Calculated properties

PET-OMat-S (machine-learned potential) run on Ga6NP5 in C222, -1.2% biaxial strain in the (001) plane finished: average volume per atom = 19 Å^3/atom